Computed values

| Crystal | Space group | Case | Method | Remark | Result |
|---|---|---|---|---|---|
| gamma AlTi | - | - | OFR2 | - | electronic density of states near the Fermi level (within about 0.4 eV) 0.854 states/eV per atom |
| Y2PtAl | P4/mmm | neutral Al vacancy, 32-atom cell, from the pure elements | DFT (r2SCAN) | - | energy of formation 1.07 eV |
| BaCa2O3 | P-3m1 | - | DFT (PBEsol) | - | volume per atom 15.9 Å³/atom |
| ZnIr2Mg3Si2 | Cm | - | optPBE-vdW | - | electronic density of states near the Fermi level (within about 0.4 eV) 0.231 states/eV per atom |
| (100)-oriented TlHgCl surface | P4/nmm | 8.7 Å film | WC | doubtful: it includes the strain energy of another functional's geometry | surface energy 0.20 J m⁻² |
| HfMgN2 | R-3m | - | DFT (r2SCAN) | - | cell parameter a 3.173 angstrom; unit-cell edge length c 15.31 angstrom; mass density 8.616 g/cc; mean NN distance 2.213 angstrom; mean separation ⟨d⟩ between hafnium and its 6 closest neighbors 2.194 angstrom |
| (10-10)-oriented CaCsI3 surface | R-3c | 7.5 Å film | DFT (r2SCAN) | - | ionisation energy 6.09 eV |
| Al6GaN3P4 | R3m | neutral Ga-on-Al antisite defect (Ga_Al) (site 5 of 6), 42-atom cell | DFT (LDA) | - | calculated energy gap between occupied and unoccupied states 0.000 eV |
| Cu3AgCo | I4mm | Pt-for-Cu substitution (Pt_Cu) (next to 4 Ag, 4 Co and 4 Cu), 1 in 15 | DFT (r2SCAN) | - | electronic density of states near the Fermi level (within about 0.4 eV) 0.527 states/eV per atom; spin polarisation in the vicinity of the Fermi level -49.07 %; M_tot per cell 9.605 μB; maximum local spin moment 1.939 μB |
| MoNb14Ta | P4/mmm | neutral Mo-on-Nb antisite defect (Mo_Nb) (site 4 of 5), 32-atom cell, from the pure elements | DFT (r2SCAN) | - | energy of formation -0.24 eV |
| (100)-oriented AlZnZr2 surface | I4/mmm | 4.3 Å film | r2SCAN+SOC | - | surface energy 1.66 J m⁻² |
| SnCuAgTe3 | P21/m | - | PET-OMat-S (machine-learned potential) | - | volume per atom 27.3 Å³/atom |
| (10-11)-oriented Pt4Fe surface | R-3m | 7.1 Å film | DFT (PBEsol) | - | surface energy 2.25 J m⁻² |
| V2WNbS8 | Pmm2 | neutral interstitial Nb (Nb_i), 24-atom cell | PBEsol+DMFT | - | largest lasting magnetic moment of any d shell in the paramagnetic regime 0.209 μB; maximum equal-time d-shell moment 1.839 μB |
| PtV2Te6 | - | sheet | DFT (r2SCAN) | - | cell parameter a 3.701 angstrom; b lattice parameter 19.86 angstrom; thickness between the outermost atoms 3.684 angstrom |
| Pt4Rh | R-3m | - | BLYP | - | electronic density of states near the Fermi level (within about 0.4 eV) 1.565 states/eV per atom |